Cu2CdGeSeS3 (space group #1), 50% unlike-species pairs, P1 ordering by BLYP (remark: doubtful: it includes the strain energy of another functional's geometry) => formation energy -0.41 eV/atom
CrMnSb2O8 (space group #65) by AM05 => DOS within ~0.4 eV of EF 0.220 states/eV per atom, spin polarisation near the Fermi level 69.79 %, largest single-site spin moment (m_max) 3.528 Bohr magnetons
Fe3Cu4 (space group #146), (10-10)-plane biaxial strain: +4.5%, cell clamped out of plane by DFT (r2SCAN) => magnetization M 1.26 Bohr magnetons per atom
C4H6N2S2Sn (space group #59), under 2 GPa by r2SCAN+D3(BJ) (remark: doubtful) => hole effective mass (harmonic mean over directions) 2.819 m0